{"formula": "KScSn2O6", "sg": "Amm2", "xc": "GGA-PBE", "theoretical E_gap [eV]": 0.93}
{"formula": "ScAl3C3", "sg": "P63/mmc", "xc": "HSE", "theoretical E_gap [eV]": 0.76}
{"formula": "LaOH", "sg": "Fddd", "case": "at 9 GPa", "xc": "r²SCAN", "theoretical E_gap [eV]": 2.50}
{"formula": "3C-SiC", "sg": "F-43m", "xc": "HSEsol", "theoretical E_gap [eV]": 2.19, "measured": "band gap = 2.2 eV (3C, bulk)"}